At the r2SCAN level, Re2Mo3C4 (P6_3/mmc) shows a calculated band gap of 0.00 eV. According to r2SCAN+rVV10, MgSiO5C (P1) has a calculated density of 2.45 g/cm^3, a decomposition energy (negative if stable) of 140 meV/atom and an atomization energy per atom of 5.99 eV per atom. According to a test of r2SCAN+U's magnetic order (no splitting calculated), iron(II) molybdate (P-42_1m) (remark: not an altermagnet) has a HSE06-calculated average altermagnetic (AM) splitting of opposite-spin bands of 0.000 eV. At the r2SCAN level, Ti2Zr2Fe3Li2Na3O15 (P321) shows a total magnetic moment per atom of 0.00 μB per atom.